Calculated properties

Task: estimate the SCAN+rVV10 result for V_Ga^0 (site 2 of 3) in Ga2AlP3 [P-4m2, #115] (supercell size: 48 atoms) (remark: doubtful: the moment doesn't fit the electron count, so bands are partly filled on this k-mesh).
Answer: total magnetization of the cell 1.592 Bohr magnetons and maximum site-projected spin moment 0.172 Bohr magnetons

Q: What does PBEsol give for Br substituting for Cl (site 2 of 2) in Rb2NiCl5 [I4mm] (1 in 20)?
A: The total magnetization of the cell is 4 Bohr magnetons and the maximum site-projected spin moment is 0.658 Bohr magnetons.

Task: estimate the r2SCAN+rVV10 result for Mo_Sn in rock-salt tin(II) telluride [Fm-3m, #225] (1 of 16 replaced).
Answer: total magnetization of the cell 4 Bohr magnetons and maximum site-projected spin moment 3.081 Bohr magnetons

Task: estimate the rVV10 result for Cl substituting for Br (next to 2 Mg and 1 Ni) in Mg2NiBr6 [C2/m] (1 in 18).
Answer: total magnetization of the cell 6 Bohr magnetons and maximum site-projected spin moment 1.435 Bohr magnetons

Q: What does r2SCAN+rVV10 give for V_Cl^0 (next to 1 Fr and 5 Tl) in FrTl2Cl3 [I4/mmm, #139] (supercell size: 30 atoms)?
A: The total magnetization of the cell is 1 Bohr magnetons and the maximum site-projected spin moment is 0.223 Bohr magnetons.

Task: estimate the r2SCAN+D3(BJ) result for Bi_Te in a sheet of MoSeTe (1 of 12 replaced).
Answer: total magnetization of the cell 1 Bohr magnetons and maximum site-projected spin moment 0.279 Bohr magnetons

Q: What does mBJ give for V_H^0 (site 2 of 5) in InNH5OF4 [P-1, #2] (supercell size: 24 atoms)?
A: The total magnetization of the cell is 1 Bohr magnetons and the maximum site-projected spin moment is 0.816 Bohr magnetons.

Q: What does PBEsol give for Ge_Co in α-cobalt [P63/mmc, #194] (1 of 36 replaced) (remark: doubtful)?
A: The total magnetization of the cell is 53.93 Bohr magnetons.

Task: estimate the r2SCAN result for Pb substituting for Au (site 2 of 3) in ScAu3O6 [P-1] (4.76% Pb).
Answer: total magnetization of the cell 1 Bohr magnetons and maximum site-projected spin moment 0.146 Bohr magnetons

Q: What does GAM give for Cr_Mo in CaMo2O4 [Imma, #74] (1 of 8 replaced)?
A: The total magnetization of the cell is 0.000 Bohr magnetons and the maximum site-projected spin moment is 2.932 Bohr magnetons.

Task: estimate the PBEsol result for Cd_Y in hexagonal yttria [P-3m1, #164] (1 of 18 replaced).
Answer: total magnetization of the cell 0.926 Bohr magnetons and maximum site-projected spin moment 0.104 Bohr magnetons

Q: What does r2SCAN give for O substituting for F in Hg3S2F2 [I213] (25% O)?
A: The total magnetization of the cell is 1 Bohr magnetons and the maximum site-projected spin moment is 0.631 Bohr magnetons.

Task: estimate the TASK result for Al_Ni^0 (next to 3 Al and 9 Ni) in nickel monoaluminide [P-3m1, #164] (supercell size: 54 atoms) (remark: doubtful).
Answer: total magnetization of the cell 9.188 Bohr magnetons

Task: estimate the HSEsol result for Fe_Sb in tetradymite-type Sb2SeTe2 [R-3m, #166] (1 of 14 replaced).
Answer: total magnetization of the cell 5 Bohr magnetons and maximum site-projected spin moment 3.566 Bohr magnetons

Q: What does r2SCAN give for Ga substituting for Mg in BaMg2FeH8 [P-3m1] (1 in 6) (remark: doubtful)?
A: The total magnetization of the cell is 0.157 Bohr magnetons and the maximum site-projected spin moment is 0.029 Bohr magnetons.

Q: What does HSE03 give for Co_Mg in antifluorite magnesium silicide (1 of 16 replaced) (remark: doubtful)?
A: The total magnetization of the cell is 3 Bohr magnetons and the maximum site-projected spin moment is 2.303 Bohr magnetons.

Task: estimate the LDA result for V_Ca^0 (site 1 of 2) in Ca4Sn3GeN8 [R-3m, #166] (supercell size: 32 atoms) (remark: doubtful: the moment doesn't fit the electron count, so bands are partly filled on this k-mesh).
Answer: total magnetization of the cell 1.427 Bohr magnetons and maximum site-projected spin moment 0.134 Bohr magnetons

Q: What does PBEsol give for Y3MnAlPS6 [P1, #1] (small pair separation) (remark: not the ground state)?
A: The total magnetization of the cell is 4 Bohr magnetons and the maximum site-projected spin moment is 1.900 Bohr magnetons.

Task: estimate the r2SCAN result for a neutral Zn vacancy in MgCdZn2O4 [Pmm2] (32-atom cell).
Answer: total magnetization of the cell 2 Bohr magnetons and maximum site-projected spin moment 0.285 Bohr magnetons

Task: estimate the PBEsol result for Ca substituting for Gd (site 2 of 3) in monoclinic Gd2O3 [C2/m] (1 in 12).
Answer: total magnetization of the cell 76 Bohr magnetons and maximum site-projected spin moment 6.772 Bohr magnetons

Task: estimate the PBEsol result for V_O^0 (site 5 of 8) in SrTi2O5 [C2, #5] (supercell size: 48 atoms) (remark: doubtful: the cell isn't fully relaxed).
Answer: total magnetization of the cell 1.537 Bohr magnetons and maximum site-projected spin moment 0.333 Bohr magnetons

Q: What does LDA give for Ir_Ta in Ba3SrTa2O9 [P-3m1, #164] (1 of 4 replaced)?
A: The total magnetization of the cell is 2 Bohr magnetons and the maximum site-projected spin moment is 1.028 Bohr magnetons.

Q: What does r2SCAN+D3(BJ)-ATM give for Si_Mg in wolframite-type magnesium molybdate (12.5% Si doping)?
A: The total magnetization of the cell is 2 Bohr magnetons and the maximum site-projected spin moment is 0.424 Bohr magnetons.

Task: estimate the mBEEF result for B substituting for Ni in Ba3NiO4 [R-3c] (1 in 4).
Answer: total magnetization of the cell 5 Bohr magnetons and maximum site-projected spin moment 1.348 Bohr magnetons

Q: What does HISS give for Nb_Hf (next to 4 Se and 2 Te) in Hf3ZrSe5Te3 [P1, #1] (1 of 6 replaced) (remark: doubtful)?
A: The total magnetization of the cell is 1 Bohr magnetons and the maximum site-projected spin moment is 0.928 Bohr magnetons.

Task: estimate the TM result for Ir substituting for Ge (site 2 of 2) in 4H-Ge [P63/mmc] (1 in 32) (remark: doubtful).
Answer: total magnetization of the cell 0.219 Bohr magnetons and maximum site-projected spin moment 0.057 Bohr magnetons

Task: estimate the PBEsol result for a neutral Y vacancy (site 2 of 3) in Y6ScAlN8 [R-3m] (48-atom cell) (remark: doubtful: the moment doesn't fit the electron count, so bands are partly filled on this k-mesh).
Answer: total magnetization of the cell 1.875 Bohr magnetons and maximum site-projected spin moment 0.240 Bohr magnetons

Q: What does HSE06 give for V_Zn^0 (site 1 of 2) in HgZn4Te5 [I-4m2, #119] (supercell size: 30 atoms) (remark: doubtful)?
A: The total magnetization of the cell is 0.249 Bohr magnetons and the maximum site-projected spin moment is 0.026 Bohr magnetons.

Task: estimate the v2-sregTM result for O_N in antiferroelectric potassium cyanide (1 of 8 replaced).
Answer: total magnetization of the cell 1.012 Bohr magnetons and maximum site-projected spin moment 0.284 Bohr magnetons

Q: What does r2SCAN give for Se_Cl in elpasolite Cs2NaUCl6 (16.7% Se doping)?
A: The total magnetization of the cell is 2 Bohr magnetons and the maximum site-projected spin moment is 1.943 Bohr magnetons.

Q: What does PBEsol+D3(BJ) give for a neutral Ga vacancy (site 2 of 2) in Ga3AlN4 [I-42m] (32-atom cell) (remark: doubtful: the moment doesn't fit the electron count, so bands are partly filled on this k-mesh)?
A: The total magnetization of the cell is 0.875 Bohr magnetons and the maximum site-projected spin moment is 0.079 Bohr magnetons.

Q: What does LDA give for I_Se (next to 1 Mn and 3 Sb) in MnSb4Se7 [C2/m, #12] (1 of 21 replaced) (remark: not the ground state; doubtful: the moment doesn't fit the electron count, so bands are partly filled on this k-mesh)?
A: The total magnetization of the cell is 14.5 Bohr magnetons and the maximum site-projected spin moment is 4.059 Bohr magnetons.